| Formula | Symmetry | System | Method | Remark | Result |
|---|---|---|---|---|---|
| Sn(NMe2)4 adsorbed on hydroxylated bixbyite In2O3(111), with 3.4 bridging OH per nm² | - | adsorbed without dissociation, 0.56/nm² | r2SCAN+rVV10 | a bond of the surface opens | shortest bond from adsorbate N to surface In 2.36 angstrom; shortest bond from adsorbate Sn to surface O 2.20 angstrom; largest Δr(Sn–N) upon adsorption 0.134 angstrom; largest Δr(C–N) upon adsorption 0.031 angstrom; largest Δr(C–H) upon adsorption -0.012 angstrom |
| an intermediate of the gas-phase ligand exchange Zr(CH3)2Cl2 + Al(CH3)3 → Zr(CH3)3Cl + Al(CH3)2Cl | - | singlet, with both the old and the new bonds | ωB97M-V//ωB97X-D3(BJ) | not checked against measurements | H_rel (298 K, separated reactants as zero) -57.5 kJ mol⁻¹ |
| H-covered GaN(0001) | - | reaction GeH4(g) + H* → GeH3* + H2(g) (exchange with a surface group; the molecule's H atom bonds to the surface group's H atom, and the rest of the molecule stays on the surface) at a surface Ga atom, H on three top atoms in four, 1.05 nm² cell | r2SCAN+rVV10 | - | d(H–H) at the TS (bond formed) 1.04 angstrom; d(Ge–H) at the TS (bond cleaved) 1.82 angstrom; d(Ga–H) at the TS (bond cleaved) 1.70 angstrom; lower bound on the imaginary frequency of the transition state 605 1/cm |
| amorphous In-Ga oxide (In:Ga = 1:2) | - | O atom (bonded to 2 In and 2 Ga; 3.75 Å from the defect) at an O vacancy holding two H (charge +2; as one H on metal and a hydroxyl; the missing O was bonded to 2 In and 1 Ga; nearest metals Ga at 1.9 Å, In at 2.7 Å, Ga at 3.0 Å, Ga at 3.2 Å and In at 3.4 Å) | LAK on r2SCAN geometries | such values missed their lab check; a learned potential made the glass | ¹⁷O quadrupole coupling constant (C_Q) 3.18 MHz |
| clean MgO(100) surface | - | etch step SF4(g) → F (on 1 Mg) + SF3 (on 2 Mg and 1 O), with the surface's Mg-O parted (SF4 breaking its S-F bond), simulation cell of 1.41 nm² | r2SCAN+rVV10 | the path starts from an adduct; the saddle covers only a later part of the step | zero-point contribution to the activation barrier measured from the adsorbed reactant 0.00 eV |
| N on O's site with added H near the interface of amorphous Al2O3 on amorphous InGaZnO4 | - | 0.2 Å into the amorphous InGaZnO4 from interface 1 | HISS | one site in one model; shallow levels aren't counted; the passivant doesn't stay bonded at the defect; includes a wider rearrangement of the stack; a more oxidized form may be more stable; its depth differs with its charge | equilibrium charge state for E_F = E_VBM of a-InGaZnO4 6 e; thermodynamically stable charge state for E_F at the a-InGaZnO4 CBM 0.00 e |
| HfO4Zr | Pc, #7 | Si(Hf)-Ta(Hf) associate, polar orthorhombic phase, Hf and Zr in alternate (001) planes, charge 0, spin 1/2, about C1 symmetry, nucleus: Zr with 7 O at 2.06 to 2.26 Å, 3.35 Å from the atom with the most spin | r2SCAN on HSE06 geometries | not checked against measurements; this charge is never the stable one; the sign means little, as η is near 1 | ⁹¹Zr quadrupole coupling constant C_Q -20.0 MHz |
| atomic H on mixed-terminated (Al/Rh) RhAl(110) precovered with 4.0 Al(CH3) species per nm² | - | in-plane cell area 1.01 nm² | rev-vdW-DF2 | - | shortest H–Rh bond length between adsorbate and surface 1.87 angstrom; shortest H–Al bond length between adsorbate and surface 1.97 angstrom |